Computed values

AM05 run on Sr2CN2H2 (P-3m1) finished: hole mass (harmonic mean over directions) = 1.241 m_e, elastic constant C11 = 77.85 GPa, elastic constant C12 = 26.62 GPa, elastic constant C13 = 33.50 GPa, elastic constant C33 = 95.85 GPa
rVV10 run on ferrocene (C₁₀H₁₀Fe) (P2₁/c, monoclinic), under 1 GPa pressure (remark: doubtful) finished: hole mass (harmonic mean over directions) = 9.319 m_e
N12 run on Ba₂SrCaSe₃S (C2/m, monoclinic), C2/m ordering, 50% unlike pairs finished: hole mass (harmonic mean over directions) = 0.523 m_e
TASK run on Ag₂HfSeO₆ (Fm-3m, cubic), constrained to the Ag₂HfTeO₆ lattice (remark: doubtful) finished: hole mass (harmonic mean over directions) = 2.847 m_e
optB88-vdW run on Pb3O4 (Pbam), -0.5% biaxial strain in the (001) plane finished: hole mass (harmonic mean over directions) = 0.722 m_e
LAK run on Ga₂Al₃BAs₆ (Cm, monoclinic), +2.4% biaxial strain in (010), no Poisson relaxation finished: hole mass (harmonic mean over directions) = 0.208 m_e
r2SCAN run on La₄Ti₃O₁₂ (R-3, rhombohedral), +1.6% biaxial strain in (0001), no Poisson relaxation finished: hole mass (harmonic mean over directions) = 1.314 m_e, energy relative to the unstrained cell = 7.554 meV/atom, mean in-plane stress, positive in tension = 6.387 GPa
rVV10 run on CaCdC₂O₆ (R-3, rhombohedral) finished: hole mass (harmonic mean over directions) = 2.034 m_e
rSCAN run on ZrSnSe₂S₂ (P-4, tetragonal), under 4.5 GPa pressure (remark: doubtful) finished: hole mass (harmonic mean over directions) = 0.946 m_e
rSCAN run on C₆H₈I₂N₂Ni (P2/c, monoclinic) (remark: doubtful) finished: hole mass (harmonic mean over directions) = 4.085 m_e
vdW-DF-cx run on α-PbO2-type GeO2 (Pbcn) (remark: doubtful) finished: hole mass (harmonic mean over directions) = 0.809 m_e
PBEsol run on YAlO3 (Pnma), +0.5% biaxial strain in the (001) plane finished: hole mass (harmonic mean over directions) = 1.104 m_e, energy relative to the unstrained cell = 0.464 meV/atom, mean in-plane stress, positive in tension = 1.774 GPa
PBEsol run on LaAlF6 (Fm-3m), +1% uniaxial strain along [110] (remark: doubtful) finished: hole mass (harmonic mean over directions) = 5.609 m_e
rVV10 run on C₆H₁₂N₃OP (R3m, rhombohedral), under 4 GPa pressure finished: hole mass (harmonic mean over directions) = 1.939 m_e
PBEsol run on Mg₇S₅Se₂ (R-3m, rhombohedral) finished: hole mass (harmonic mean over directions) = 0.521 m_e
LDA+U run on K₂CdCl₂Br₂ (I4/mmm, tetragonal) (remark: doubtful) finished: hole mass (harmonic mean over directions) = 1.458 m_e
r2SCAN run on Mg₂As₂O₇ (P-1, triclinic) finished: hole mass (harmonic mean over directions) = 3.987 m_e
LDA run on Be2STe (I-42d) finished: hole mass (harmonic mean over directions) = 0.523 m_e
rVV10 run on C₃HClTe₃ (P2₁/c, monoclinic), under 4 GPa pressure (remark: doubtful) finished: hole mass (harmonic mean over directions) = 1.139 m_e
PBEsol run on NaCuC₂ (P4/mmm, tetragonal) finished: hole mass (harmonic mean over directions) = 1.585 m_e, shear modulus (Hill average) = 22.75 GPa, Young's modulus (Hill average) = 58.63 GPa, elastic constant C11 = 42.68 GPa, elastic constant C12 = 14.89 GPa
PBEsol run on In₂Al₅P₃As₄ (R3m, rhombohedral) finished: hole mass (harmonic mean over directions) = 0.239 m_e
PBEsol run on Ti₂SnSiO₈ (Imm2, orthorhombic) finished: hole mass (harmonic mean over directions) = 1.738 m_e
TPSS run on Sr4Zr4O11 (Amm2) (remark: doubtful: the gap is so narrow that the bands may be inverted) finished: hole mass (harmonic mean over directions) = 0.926 m_e
PBEsol run on Ba₂AuO₂Br (R-3m, rhombohedral) (remark: doubtful) finished: hole mass (harmonic mean over directions) = 3.968 m_e